DFT results

1. Pb3Si5 [No. 25], uniaxial strain ε = -0.5% along [100]: r2SCAN meta-GGA calculated band gap 0.00 eV